DFT results

Within r2SCAN+rVV10, BeIn2At4 [Fddd] is found to have an average volume per atom of 42.6 Å³ per atom.
Within DFT-PBE, SrTmCuTe3 [Cmcm] is found to have an average volume per atom of 29.6 Å³ per atom.
MnPdCl6 [R-3] was studied in r2SCAN+U+rVV10, where its average volume per atom equals 21.5 Å³ per atom.
Within r2SCAN+U, K2CoO3 [Cmcm] is found to have an average volume per atom of 18.0 Å³ per atom.
Within DFT-r2SCAN, HfSnO3 [Pnma] is found to have an average volume per atom of 14.2 Å³ per atom.
Within DFT-HSE06, K3CoO2(O2) [Pmmm] is found to have an average volume per atom of 20.7 Å³ per atom.
ThRuI [P-3m1] was studied in r2SCAN+rVV10, where its average volume per atom equals 30.6 Å³ per atom.
Within DFT-HSE06, CsBaF3 [Pnma] is found to have an average volume per atom of 25.0 Å³ per atom.
Within r2SCAN+rVV10, Rb2PbF6 [Fm-3m] is found to have an average volume per atom of 18.1 Å³ per atom.
Within DFT-r2SCAN, Fe4Rh5 [P4/mmm] is found to have an average volume per atom of 13.5 Å³ per atom.
Rb2Al2Se3S [P1] was studied in r2SCAN+rVV10, where its average volume per atom equals 30.0 Å³ per atom.
Within DFT-PBE, LiCrC [F-43m] is found to have an average volume per atom of 9.2 Å³ per atom.
Within r2SCAN+D4, PNH3Cl3 [P21/m] is found to have an average volume per atom of 15.8 Å³ per atom.
Within DFT-r2SCAN, La2Co5C3 [P4/mbm] is found to have an average volume per atom of 13.8 Å³ per atom.
RbFeF3 [P4/mmm] was studied in r2SCAN+rVV10, where its average volume per atom equals 14.3 Å³ per atom.
LuIrF6 [R-3] was studied in DFT-PBE, where its average volume per atom equals 16.5 Å³ per atom.